r2SCAN gives ZrIrSn (No. 190) a bulk modulus of 169 GPa.
r2SCAN predicts that Sr2Cu3AgGe4 (No. 115) has a bulk modulus of 77 GPa.
r2SCAN gives Y6N3SeS2 (C2/m) a bulk modulus of 122 GPa.
r2SCAN predicts that NbVCu (No. 11) has a bulk modulus of 163 GPa.
r2SCAN predicts that TiCuAl (No. 74) has a bulk modulus of 134 GPa.
r2SCAN+rVV10 gives SrIn2P2 (P63/mmc) a bulk modulus of 59 GPa.
r2SCAN predicts that Pt3O4 (Pm-3n) has a bulk modulus of 240 GPa.
r2SCAN+rVV10 predicts that TlCrTe2 (No. 164) has a bulk modulus of 44 GPa.